Computed values

| Formula | Symmetry | Functional | ε_∞ | Ionic part of the relative permittivity | Refractive index | n_max − n_min | Optical reflectivity at photon energies below E_g | High-frequency polarizability α_∞ [Å³ per formula unit] |
|---|---|---|---|---|---|---|---|---|
| Ag₂CdSnS₄ | I4̄2m | r2SCAN and r2SCAN+rVV10 | 6.94 | 2.88 | 2.63 | 0.055 | 0.202 | 30.7 |